Calculated properties

[r2SCAN, of the electrons alone] zirconium tetrachloride (C2/m): n_max − n_min = 0.259, real part of the refractive index = 1.887
[phonons alone in PBEsol, at 300 K] AlCo2Si3 (P-4m2): electron mean free path at 300 K = 6.1 nm
[DFT (r2SCAN)] GaSnSr (P3m1): net spin moment = 0.00 μ_B/atom
[the Bethe-Salpeter equation (on r2SCAN's bands, from G0W0's gap)] Cs2Ga2As2O7 (Imm2): calculated energy of the lowest optically active exciton (with Eg from G0W0) = 5.46 eV
[DFT (r2SCAN)] LiAlS2 (I-42d): ρ = 2.06 g/cc, E_compound − E_competing phases = -87 meV per atom, atomisation energy per atom = 4.24 eV atom⁻¹
[DFT (r2SCAN)] YZrTaO6 (Cc): calculated lowest direct bandgap = 4.04 eV, calculated band-gap energy (incl. SOC) = 4.03 eV
[r2SCAN+rVV10] B1 hafnium carbide: ρ = 12.74 g/cc, atomisation energy per atom = 8.32 eV atom⁻¹, DOS at EF = 0.12 per eV per atom [experimental value: density = 12.7 g/cm³ (ceramic, 298 K), cohesive energy = 7.985 eV per atom (NaCl-type)]
[hybrid DFT (HSE06)] potassium cyanate (Pbcm): calculated band-gap energy = 6.33 eV